Computed values

Within TASK, oxygen vacancy (V_O) in the vicinity of the SiO<sub>2</sub>/Si(110) interface (within a-SiO<sub>2</sub>, 2.4 Å beyond interface 1, first shell of 2 Si) (remark: one site in one model; one charge is only metastable; not converged with the cell's size; the same calculation in HSE06 missed its lab check) is found to have a thermodynamic transition level ε(+2/+1) relative to the Si valence band maximum of -0.29 eV and a thermodynamic transition level ε(+2/0) relative to the Si valence band maximum of -1.66 eV.
Within r2SCAN, interstitial O near the interface of HfO2/SiO2 on Si(110) (0.0 Å into the amorphous SiO2 from interface 1, the upper (110) face of Si against SiO2, bonded to 2 Si at charge +2, bonded to 2 Si at charge 0) (remark: one site in one model; one charge is only metastable; its rebonding leaves an atom further out short of a bond; a charge may be bound only by the small cell; the same calculation in HSE06 missed its lab check) is found to have a thermodynamic transition level ε(+2/0) relative to the Si valence band maximum of -0.87 eV.
Within r2SCAN, a Si monovacancy near the interface between Si<sub>3</sub>N<sub>4</sub> and Si(111) (site bonded to 1 N + 3 Si, 0.7 Å into Si from interface 1) (remark: one site in one model; the defect moves or rebonds away from this site; includes a wider rearrangement of the stack; the same calculation in HSE06 missed its lab check) is found to have a thermodynamic transition level ε(+2/+1) relative to the Si valence band maximum of 0.12 eV.
near-interface H interstitial in Al<sub>2</sub>O<sub>3</sub>/Si(001) (6.3 Å into the amorphous Al2O3 from interface 1, the upper (001) face of Si against Al2O3, bonded to 1 O at charge +1, bonded to 2 Al at charge -1) was studied in HISS (remark: one site in one model; includes a wider rearrangement of the stack; not converged with the cell's size; its depth differs with its charge; the same calculation in HSE06 missed its lab check), where its thermodynamic transition level ε(+1/-1) relative to the Si valence band maximum equals 1.41 eV.